First-principles data

r²SCAN+D3(BJ) gives Pt4SSe4Te3 (space group Pm) a ΔEf of -0.42 eV atom⁻¹.